{"formula": "GaAlAg2As2I2 (100)", "sg": "C2", "case": "t_film = 9.2 Å", "xc": "GGA-PBEsol", "specific surface energy [J m-2]": 0.47}
{"formula": "TiMo2", "sg": "Fmmm", "case": "(001) surface, 19.7 Å film", "xc": "PET-OMat-S (machine-learned potential)", "specific surface energy [J m-2]": 2.69}
{"formula": "ZnMn (110)", "sg": "Pm-3m", "case": "t_film = 10.4 Å", "xc": "WC", "remark": "doubtful: it includes the strain energy of another functional's geometry", "specific surface energy [J m-2]": 1.90}
{"formula": "CuSrBaO2Br (11-20)", "sg": "R3m", "case": "t_film = 4.1 Å", "xc": "LDA", "specific surface energy [J m-2]": 0.60}
{"formula": "Al2GeSiO7 (010)", "sg": "Cm", "case": "t_film = 3.9 Å", "xc": "SCAN", "remark": "doubtful: it includes the strain energy of another functional's geometry", "specific surface energy [J m-2]": 2.42}
{"formula": "Mo5Ti (100)", "sg": "P2/m", "case": "t_film = 8.3 Å", "xc": "EAM (force field)", "specific surface energy [J m-2]": 2.59}
{"formula": "rutile GeO2 (101)", "sg": "P42/mnm", "case": "t_film = 7.3 Å", "xc": "LDA", "remark": "doubtful: it includes the strain energy of another functional's geometry", "specific surface energy [J m-2]": 1.94}
{"formula": "Ta2O5", "sg": "Cmmm", "case": "(010) surface, 19.5 Å film", "xc": "r²SCAN+D3(BJ)-ATM", "specific surface energy [J m-2]": 0.91}
{"formula": "Pt2Ti2GeSi (11-20)", "sg": "R3m", "case": "t_film = 8.3 Å", "xc": "PET-OMat-S (machine-learned potential)", "specific surface energy [J m-2]": 1.90}
{"formula": "ZnHgSeTe (11-20)", "sg": "P3m1", "case": "t_film = 6.5 Å", "xc": "r²SCAN", "specific surface energy [J m-2]": 0.22}
{"formula": "Si2CGe", "sg": "R3m", "case": "(11-20) surface, 6.8 Å film", "xc": "GGA-PBEsol", "remark": "doubtful: it includes the strain energy of another functional's geometry", "specific surface energy [J m-2]": 0.75}
{"formula": "CuLiS (11-20)", "sg": "P63/mmc", "case": "t_film = 7.8 Å", "xc": "revPBE+D3(BJ)", "remark": "doubtful: it includes the strain energy of another functional's geometry", "specific surface energy [J m-2]": 0.96}
{"formula": "FePdSi2", "sg": "P21", "case": "(001) surface, 9.3 Å film", "xc": "GGA-PBE", "remark": "doubtful", "specific surface energy [J m-2]": 1.55}
{"formula": "cubic GeTe (100)", "case": "t_film = 17.9 Å", "xc": "MACE-MPA-0 (machine-learned potential)", "remark": "doubtful: the cells may differ in a second way, such as a distortion that only some of them made, so their differences needn't come from the stated change", "specific surface energy [J m-2]": 0.07}
{"formula": "CsCl-type AgSc (110)", "case": "t_film = 12.0 Å", "xc": "GGA-PBE", "remark": "doubtful: it includes the strain energy of another functional's geometry", "specific surface energy [J m-2]": 1.12}
{"formula": "MnP-type PdSi (001)", "case": "t_film = 12.2 Å", "xc": "LDA", "remark": "doubtful: it includes the strain energy of another functional's geometry", "specific surface energy [J m-2]": 2.03}
{"formula": "GaIn2As2Sb (010)", "sg": "Imm2", "case": "t_film = 19.3 Å", "xc": "r²SCAN+D3(BJ)", "remark": "doubtful: it includes the strain energy of another functional's geometry", "specific surface energy [J m-2]": 0.71}
{"formula": "WZ InP (10-10)", "case": "t_film = 10.9 Å", "xc": "GGA-PBE", "specific surface energy [J m-2]": 0.50, "measured": "InP (F-43m): surface energy 0.86 J/m² (single crystal, (110) face, indentation bend fracture)"}
{"formula": "ecandrewsite (TiZnO3)", "case": "(11-20) slab, t_film = 10.1 Å", "xc": "GGA-PBE", "remark": "doubtful: it includes the strain energy of another functional's geometry", "specific surface energy [J m-2]": 1.02}
{"formula": "θ-Al2O3", "sg": "C2/m", "case": "(100) surface, 17.2 Å film", "xc": "PBE+D3", "remark": "doubtful: it includes the strain energy of another functional's geometry", "specific surface energy [J m-2]": 0.89, "measured": "Al2O3 (phase not stated): mean surface energy 0.905 J/m² (face)"}
{"formula": "ZnHg2S2Se", "sg": "P3m1", "case": "(11-20) surface, 4.2 Å film", "xc": "PET-OMat-S (machine-learned potential)", "specific surface energy [J m-2]": 0.10}
{"formula": "Al2CTe", "sg": "R3m", "case": "(11-20) surface, 16.3 Å film", "xc": "PBE+D3(BJ)", "remark": "doubtful: it includes the strain energy of another functional's geometry", "specific surface energy [J m-2]": 0.46}
{"formula": "MoSi2-type CuHf2 (001)", "sg": "I4/mmm", "case": "t_film = 11.0 Å", "xc": "PET-OMAD-S (machine-learned potential)", "specific surface energy [J m-2]": 2.28}
{"formula": "In2PAs (11-20)", "sg": "R3m", "case": "t_film = 4.3 Å", "xc": "PBE+D4", "remark": "doubtful: it includes the strain energy of another functional's geometry", "specific surface energy [J m-2]": 0.59}
{"formula": "FeAlF5", "sg": "Immm", "case": "(100) surface, 7.2 Å film", "xc": "GGA-PBE", "remark": "doubtful: it includes the strain energy of another functional's geometry", "specific surface energy [J m-2]": 0.66}
{"formula": "MoW3Si8 (010)", "sg": "Cmmm", "case": "t_film = 11.8 Å", "xc": "GGA-PBE", "specific surface energy [J m-2]": 2.44}
{"formula": "SrBi3", "sg": "Pm-3m", "case": "(111) surface, 14.4 Å film", "xc": "GGA-PBEsol", "specific surface energy [J m-2]": 0.46}
{"formula": "Al6TaTi (010)", "sg": "C2/m", "case": "t_film = 9.5 Å", "xc": "GGA-PBEsol", "specific surface energy [J m-2]": 2.09}
{"formula": "WC-type ZrTe (11-20)", "case": "t_film = 3.8 Å", "xc": "PET-OMAD-S (machine-learned potential)", "specific surface energy [J m-2]": 1.08}
{"formula": "ZrHf2CN2 (010)", "sg": "Imm2", "case": "t_film = 9.1 Å", "xc": "GGA-PBE", "remark": "doubtful: it includes the strain energy of another functional's geometry", "specific surface energy [J m-2]": 1.51}
{"formula": "ZnSe (110)", "case": "t_film = 6.1 Å", "xc": "PBEsol+D3(BJ)", "remark": "doubtful: it includes the strain energy of another functional's geometry", "specific surface energy [J m-2]": 0.74, "measured": "surface energy 0.6 J/m² ((110) face, fracture energy, fracture experiments)"}
{"formula": "Co2P (010)", "sg": "Pnma", "case": "t_film = 6.9 Å", "xc": "MACE-MPA-0 (machine-learned potential)", "specific surface energy [J m-2]": 2.02}